First-principles data

## surface-fluorinated wurtzite ZnO(101̄0), θ(F) = 11.9 nm⁻², ligand transfer F* + BFCl2 → Cl* + BF2Cl, which hands Cl to a top Zn atom (originally bonded to 4 F and 1 O), 1.34 nm² slab cell
r2SCAN+rVV10 results
remark: the surface is metastable, as it has a lower form
d_Cl-Zn (new bond, product): 2.29 angstrom